Computed values

- KNbO₃ crystallized in a perovskite lattice, pseudomorphic (001) layer, equibiaxial strain -3%, crystal symmetry P4mm: DFT (PBEsol) (remark: not checked against measurements) lowest optical phonon frequency ω(Γ) for the 20-atom cell with no LO-TO correction 85 cm⁻¹, highest zone-centre optical phonon frequency in the 20-atom cell without LO-TO splitting 926 cm⁻¹
- anatase cell of 8 TiO₂ units with strontium replacing 1 of the titanium atoms and 2 H in the interstices, space group P2, fully optimized lattice, most stable atomic arrangement found: DFT (PBEsol) (remark: not checked against measurements) lowest optical phonon frequency ω(Γ) for the 26-atom cell with no LO-TO correction 57 cm⁻¹, highest zone-centre optical phonon frequency in the 26-atom cell without LO-TO splitting 3311 cm⁻¹
- rutile TiO₂ with 4 Al_Ti and 2 V_O per 12-f.u. cell, lowest arrangement found, stress-free, space group Pmma: DFT (PBEsol) (remark: not checked against measurements) lowest optical phonon frequency ω(Γ) for the 34-atom cell with no LO-TO correction 115 cm⁻¹, highest zone-centre optical phonon frequency in the 34-atom cell without LO-TO splitting 826 cm⁻¹
- (Dy, Ta) co-doped rutile TiO₂ with 1 Dy and 1 Ta on Ti sites in 8 formula units, lowest-energy arrangement identified, zero stress, space group Cm (No. 8): DFT (PBEsol) (remark: not checked against measurements) lowest optical phonon frequency ω(Γ) for the 24-atom cell with no LO-TO correction 17 cm⁻¹, highest zone-centre optical phonon frequency in the 24-atom cell without LO-TO splitting 832 cm⁻¹
- perovskite SrTiO₃ with 1 Sr replaced by Ba in a supercell of 4 formula units, (001) film clamped to the lattice of SrVO3, space group Cmm2: DFT (PBEsol) (remark: not checked against measurements; for one orientation of the dopants) lowest optical phonon frequency ω(Γ) for the 20-atom cell with no LO-TO correction 71 cm⁻¹, highest zone-centre optical phonon frequency in the 20-atom cell without LO-TO splitting 844 cm⁻¹
- perovskite-type SrTiO₃ with 2 N and 1 vacancy, both on the O sublattice, per 4 formula units, space group P1, fully optimized lattice, most stable atomic arrangement found: DFT (PBEsol) (remark: not checked against measurements) lowest optical phonon frequency ω(Γ) for the 19-atom cell with no LO-TO correction 62 cm⁻¹, highest zone-centre optical phonon frequency in the 19-atom cell without LO-TO splitting 976 cm⁻¹
- perovskite SrTiO₃ with 1 Sr replaced by Ba in a supercell of 4 formula units, (110) film at -2% biaxial strain, space group Pmm2: DFT (PBEsol) (remark: not checked against measurements; for one orientation of the dopants) lowest optical phonon frequency ω(Γ) for the 20-atom cell with no LO-TO correction 58 cm⁻¹, highest zone-centre optical phonon frequency in the 20-atom cell without LO-TO splitting 840 cm⁻¹
- TiO₂ in its anatase form, pseudomorphic (101) layer, equibiaxial strain -0.5%, crystal symmetry C2/m: DFT (PBEsol) (remark: not checked against measurements) lowest optical phonon frequency ω(Γ) for the 24-atom cell with no LO-TO correction 65 cm⁻¹, highest zone-centre optical phonon frequency in the 24-atom cell without LO-TO splitting 813 cm⁻¹
- anatase cell of 8 TiO₂ units with yttrium replacing 1 of the titanium atoms and 1 H in the interstices, space group P1, fully optimized lattice, most stable atomic arrangement found: DFT (PBEsol) (remark: not checked against measurements) lowest optical phonon frequency ω(Γ) for the 25-atom cell with no LO-TO correction 51 cm⁻¹, highest zone-centre optical phonon frequency in the 25-atom cell without LO-TO splitting 3393 cm⁻¹
- NaCl-type MgO with 2 Be substituted for Mg per 16 formula units, one special quasirandom structure, stress-free, monoclinic Cm: DFT (PBEsol) (remark: not checked against measurements) lowest optical phonon frequency ω(Γ) for the 32-atom cell with no LO-TO correction 197 cm⁻¹, highest zone-centre optical phonon frequency in the 32-atom cell without LO-TO splitting 843 cm⁻¹
- (Al, Ta) co-doped rutile TiO₂ with 1 Al and 1 Ta on Ti sites in 8 formula units, lowest-energy arrangement considered, (101) film with in-plane lattice parameters fixed to those of SnO₂, SG P1: DFT (PBEsol) (remark: not checked against measurements; for one orientation of the dopants) lowest optical phonon frequency ω(Γ) for the 24-atom cell with no LO-TO correction 49 cm⁻¹, highest zone-centre optical phonon frequency in the 24-atom cell without LO-TO splitting 800 cm⁻¹
- perovskite BaTiO3, (110) film at -2% biaxial strain, space group Amm2: DFT (PBEsol) (remark: not checked against measurements) lowest optical phonon frequency ω(Γ) for the 20-atom cell with no LO-TO correction 105 cm⁻¹, highest zone-centre optical phonon frequency in the 20-atom cell without LO-TO splitting 787 cm⁻¹
- perovskite SrTiO₃ with 4 Sr replaced by Ba in a supercell of 8 formula units, one quasi-random cell, (001) film clamped to the lattice of SrMoO3, space group Cc: DFT (PBEsol) (remark: not checked against measurements; for one orientation of the dopants) lowest optical phonon frequency ω(Γ) for the 40-atom cell with no LO-TO correction 86 cm⁻¹, highest zone-centre optical phonon frequency in the 40-atom cell without LO-TO splitting 797 cm⁻¹
- anatase cell of 8 TiO₂ units with boron replacing 1 of the titanium atoms and 1 H in the interstices, space group P1, fully optimized lattice, most stable atomic arrangement found: DFT (PBEsol) (remark: not checked against measurements) lowest optical phonon frequency ω(Γ) for the 25-atom cell with no LO-TO correction 60 cm⁻¹, highest zone-centre optical phonon frequency in the 25-atom cell without LO-TO splitting 2888 cm⁻¹
- Al/Ta co-substituted anatase TiO₂ with 1 Al and 1 Ta on the Ti sublattice per 16 f.u., lowest-energy ordering found, stress-free Pmm2 structure: DFT (PBEsol) (remark: not checked against measurements) lowest optical phonon frequency ω(Γ) for the 48-atom cell with no LO-TO correction 68 cm⁻¹, highest zone-centre optical phonon frequency in the 48-atom cell without LO-TO splitting 860 cm⁻¹
- Ba-doped Sr₃Ti₂O₇ (Ruddlesden-Popper phase, 1 Sr replaced per 2 formula units), stress-free, space group Cmmm: DFT (PBEsol) (remark: not checked against measurements) lowest optical phonon frequency ω(Γ) for the 24-atom cell with no LO-TO correction 77 cm⁻¹, highest zone-centre optical phonon frequency in the 24-atom cell without LO-TO splitting 790 cm⁻¹